Simulation summary

When Ca(O2)2 [I4/mmm] is calculated with DFT-r2SCAN, the ΔE_f is -1.2 eV/atom.
We ran DFT-r2SCAN on Ga2Zr [No. 194] and found that its ΔE_f is -0.6 eV/atom.
When SnS [P1] (no spin) is calculated with r2SCAN+rVV10, the mass per unit volume is 5.02 g/cm^3 and the crystal binding energy relative to isolated atoms is 3.78 eV/atom. Experimentally, SnS (Pnma) has a cohesive energy of 682 kJ/mol (heats of formation). Experimentally, SnS (orthorhombic, Pnma) has a density of 5.2 g/cm³.
We ran DFT-r2SCAN on NbTaTi4O13 [No. 10] and found that its ΔE_f is -3.2 eV/atom.
We ran DFT-r2SCAN on Pd4Ag3Hg [Cmcm] and found that its mass per unit volume is 12.05 g/cm^3, its decomposition energy (negative if stable) is 22 meV per atom, its crystal binding energy relative to isolated atoms is 3.29 eV/atom and its Fermi-level density of states is 0.39 per eV per atom.
When the (0001) surface of Na6SeS5 [P321] is calculated with r2SCAN+rVV10, the surface formation energy is 0.5 J/m^2.
When the (103) surface of PtFe2 [No. 139] (slab: large) is calculated with DFT-r2SCAN, the F adsorption energy (r2SCAN) is -1.27 eV.
When famatinite-type In3GaAs4 [I-42m] is calculated with DFT-r2SCAN, the mass per unit volume is 5.50 g/cm^3, the decomposition energy (negative if stable) is 9 meV per atom and the crystal binding energy relative to isolated atoms is 3.08 eV/atom.
We ran DFT-r2SCAN on CrMn2CuO6 [No. 12] and found that its largest atom-resolved magnetic moment is 2.53 Bohr magnetons, its magnetisation μ_0M is 0.00 T and its energy gain of the FM state over the most stable alternative spin configuration is -10 meV per magnetic atom.
We ran DFT-r2SCAN on AlNaSe2 [No. 33] and found that its B_0 is 29 GPa.
When the (112) surface of Al2Ru3FeTa2 [No. 115] (spin-restricted) is calculated with DFT-r2SCAN, the vacuum work function is 4.6 eV.
We ran DFT-r2SCAN on Zn2WTa2 [No. 139] and found that its mean atomic volume is 16 Å³/atom.
We ran r2SCAN+rVV10 on Ba2Ge3Si [No. 62] and found that its mass per unit volume is 4.85 g/cm^3, its decomposition energy (negative if stable) is 6 meV per atom and its crystal binding energy relative to isolated atoms is 4.17 eV/atom.
When scheelite-type MoPbO4 is calculated with DD-r2SCANH with spin-orbit coupling, the difference between the lowest direct and fundamental band gaps (E_dir − E_g) in DD-r2SCANH is 0.14 eV.
We ran DFT-r2SCAN on BiSm2Sb [No. 194] (remark: 4f moments left out) and found that its net magnetization is 0.0 μB per atom.
When Ir2HgSe4 [No. 227] is calculated with r2SCANh, the net magnetization is 0.0 μB per atom.
We ran DD-r2SCANH with spin-orbit coupling on CdLuAsSe [No. 62] and found that its difference between the lowest direct and fundamental band gaps (E_dir − E_g) in DD-r2SCANH is 0.08 eV.
We ran r2SCAN+rVV10 on Ta5SeS [No. 107] and found that its ΔE_f is -0.5 eV/atom.
When AgBi8Sc7B16O48 [No. 2] is calculated with r2SCANh, the calculated E_g (with SOC) is 1.54 eV.
When the (311) surface of Ni4VZr [No. 216] is calculated with DFT-r2SCAN, the surface formation energy is 2.4 J/m^2.
When the (11-20) surface of Au4Ti4C3 [No. 166] is calculated with learned potential, on a structure that it relaxed and DFT didn't, the E_ads(F) from an ML potential on its own relaxed geometry without DFT relaxation is -2.51 eV.
When Al2Te2Se [No. 9] (against: water) is calculated with G0W0 from r2SCAN, the calculated E_g^G₀W₀ is 3.44 eV.
We ran DFT-r2SCAN on PrFeSi [P4/nmm] (remark: 4f moments left out) and found that its net magnetization is 0.0 μB per atom.
When Co8(HPO2Cl)(H2PO2)7Cl8·8H2O [No. 1] is calculated with r2SCAN+U+rVV10, the energy per unit area required to peel a layer from the bulk is 11.2 meV/Å².
When the (010) surface of Be2RhNiTa2 [No. 63] (spin-restricted) is calculated with DFT-r2SCAN, the vacuum work function is 4.2 eV.
When Na_Sr in SnSr4N4 [No. 2] is calculated with r2SCAN, against HSE06's band edges, the depth of the donor charge transition level from the CBM is 0.88 eV, the deepest defect level measured from the nearest band edge is 0.77 eV and the acceptor transition level of the dopant relative to the valence-band maximum is 0.77 eV.
We ran DFT-r2SCAN on Ir2Ni11B12 [No. 12] and found that its mean atomic volume is 8 Å³/atom.
We ran DFT-HSE06 on TaLi7O6 [No. 146] and found that its calculated band gap E_g is 6.1 eV.
When WSrBa2O6 [No. 12] is calculated with DFT-HSE06, the calculated minimum direct energy gap is 4.45 eV and the calculated E_g (with SOC) is 4.30 eV.
When the (113) surface of Ga4ZnCuNbTi [No. 123] is calculated with DFT-r2SCAN, the vacuum work function is 4.3 eV.
We ran DFT-r2SCAN on Ag3LiK2Sb2S8 [No. 81] and found that its shear modulus is 12 GPa and its tensile modulus is 32 GPa.
We ran DFT-r2SCAN on MnCo2N3 [No. 119] and found that its net magnetization is 0.0 μB per atom.